Calculations on an O atom (bonded to 2 Ga and 2 Zn; 2.88 Å from the defect) at an O vacancy holding one H (charge +1; as H on metal; the missing O was bonded to 1 In, 1 Ga and 1 Zn; nearest metals Ga at 1.9 Å, Zn at 2.2 Å, Zn at 2.7 Å, In at 3.0 Å and Ga at 3.7 Å) in amorphous In-Ga-Zn oxide (In:Ga:Zn = 2:1:2) with LAK on r²SCAN geometries (remark: such values missed their lab check; a learned potential made the glass) yield a ¹⁷O quadrupolar coupling constant C_Q of -3.32 MHz.
Calculations on cubic SrTiO3 (Pm-3m) with Ta on 12.5% of the Ti sites (2.1×10²¹ cm⁻³) (periodic array of neutral dopants, at the undoped r2SCAN lattice, no spin-orbit coupling) with TASK on r²SCAN geometries (remark: not checked against measurements; forms that distort the whole host were lower) yield a supercell magnetic moment per dopant atom of -0.14 μB, a site-projected magnetic moment of Ta of -0.01 μB and a moment carried by the atoms neighbouring tantalum of 0.01 μB.
With HSE06, we obtain for V_Si plus added H close to the interface between Si4O5N2 and Si(001) (at a depth of 1.0 Å in the Si from interface 1) (remark: one site in one model; shallow levels aren't counted; the passivant doesn't stay bonded at the defect; the defect moves or rebonds away from this site) a stable charge state at the Si VBM of 1 e and a q(E_F = E_C), Si of -1 e.
Calculations on the F2 adsorption complex on clean Ni(111) (coverage 1.20 per nm², reacted: split into 2 × F (on Ni), 1 F-F bond opened) with r²SCAN+rVV10 yield a shortest F(adsorbate)-Ni(surface) bond length of 1.98 Å.
With ωB97M-V/SMD//B3LYP-D4, we obtain for the Si-O bond-breaking step in wet etching of low-k SiCOH (modeled by the Si(CH3)(OH)2-OSiH3 cluster) by aqueous OH⁻ (1 extra explicit H2O, 1 M etchant, associative mechanism) (remark: this method missed its lab check; with so few waters the separated reactants lie too high, so the etchant seems too reactive) a Gibbs free energy of the reactant complex relative to the separated reactants at 25 °C of -24.1 kJ mol⁻¹, a first transition-state free energy with respect to infinitely separated reactants (silicon–oxygen bond formation and hydrogen transfer, 25 °C) of 28.7 kJ mol⁻¹, a Gibbs free energy change for forming the intermediate adduct from the separated reactants at 25 °C of 1.1 kJ mol⁻¹, a G_rel(TS2) at 25 °C (Si–O bond rupture, isolated reactants = 0) of 6.0 kJ mol⁻¹ and a ΔG(separated reactants → product complex) at 25 °C of -26.6 kJ mol⁻¹.
With HSE06 on r²SCAN geometries, we obtain for an O atom (bonded to 2 In and 1 Ga; 2.92 Å from the defect) at an O vacancy (charge 0; the missing O was bonded to 2 In and 2 Ga; nearest metals Ga at 1.6 Å, Ga at 1.7 Å, In at 2.6 Å, In at 2.8 Å and Ga at 3.4 Å) in amorphous InGaO_x (In/Ga = 2/1) (remark: such values missed their lab check; a learned potential made the glass; includes a lasting rearrangement of the glass) a ¹⁷O quadrupolar coupling constant C_Q of 5.50 MHz.
Calculations on the aqueous oxidation of the Si-B bond of SiF3-BH3⁻ (a cluster model of boron-doped silicon) by peracetic acid (with 3 extra explicit solvent waters and 1 molar etchant, an alternative (concerted oxidation) to the lowest-lying pathway found) with PBE0-D3(BJ)/SMD//B3LYP-D4 (remark: this method missed its lab check) yield a Gibbs free energy barrier at 25 °C (largest rise from the reactants or any preceding minimum) of 102.5 kJ mol⁻¹.
With PBEsol on HSE06 geometries, we obtain for a Si dangling bond (backed by two O and one Si) with added NH2 (charge 0; 1.7 Å into the amorphous SiO2 from the interface; nearest its centre are N at 0.3 Å, H at 1.1 Å and H at 1.1 Å) in a stack of SiO2 on Si(110) (remark: atoms' shifts narrowly missed their lab check; one small model of the interface) a defect-induced Si 2p core-level binding-energy shift without final-state effects, for an individual atom 1.5 Å from the defect centre of 0.04 eV, a defect-induced O 1s core-level binding-energy shift without final-state effects, for an individual atom 2.5 Å from the defect centre of 0.03 eV, a defect-induced O 1s core-level binding-energy shift without final-state effects, for an individual atom 2.6 Å from the defect centre of 0.02 eV, a defect-induced Si 2p core-level binding-energy shift without final-state effects, for an individual atom 2.8 Å from the defect centre of 0.00 eV, a defect-induced O 1s core-level binding-energy shift without final-state effects, for an individual atom 2.9 Å from the defect centre of 0.18 eV and a defect-induced O 1s core-level binding-energy shift without final-state effects, for an individual atom 3.0 Å from the defect centre of -0.15 eV.